{"formula": "Sn4Ge4SSe7", "sg": "No. 6", "xc": "mBEEF", "computed largest eigenvalue gap in the neighborhood of the Fermi level [eV]": 0.862, "computed energy gap between occupied and unoccupied states [eV]": 0.862}
{"formula": "Sc6TeS4", "sg": "C2/m", "xc": "PBEsol", "formation energy per atom [eV/atom]": -1.7}
{"formula": "Au2CuSn4", "sg": "No. 12", "xc": "r2SCAN", "cell length a [angstrom]": 12.77, "b-axis length [angstrom]": 4.186, "c lattice constant [angstrom]": 7.078}
{"formula": "CaInClBr2", "sg": "No. 63", "xc": "PBEsol", "bulk modulus K [GPa]": 23}
{"formula": "SrNiGa3", "sg": "No. 107", "case": "neutral B interstitial, 25-atom cell, from the pure elements", "xc": "HSE06", "remark": "doubtful: it includes the strain energy of another functional's geometry", "formation energy [eV]": 1.4}
{"formula": "Zr2Ge", "case": "(100) film, about 10 Å thick", "xc": "HISS", "computed energy band gap [eV]": 0.0}
{"formula": "FeCo3PtNi3", "sg": "No. 166", "xc": "PBEsol", "N(E) within ~0.4 eV of E_F [states/eV per atom]": 1.125, "spin polarization ratio near the Fermi energy [%]": -54.65, "maximum spin magnetic moment on a single atom [Bohr magnetons]": 2.862}
{"formula": "CaZnSn", "sg": "No. 216", "xc": "HSE06", "N(E) within ~0.2 eV of E_F [states/eV per atom]": 0.088}